First-principles data

SrNi5Sb3 in Cmcm (compare: mixture) was studied in RPBE against the same mixture, where its ΔE_RPBE vs. competing-phase mixture equals -16 meV/atom.

Within RPBE against the same mixture, Th5Si3N in P6_3/mcm (compare: mixture) is found to have a ΔE_RPBE vs. competing-phase mixture of 36 meV/atom.

Sr3CaHfO6 in R-3c (compare: mixture) was studied in RPBE against the same mixture, where its ΔE_RPBE vs. competing-phase mixture equals 36 meV/atom.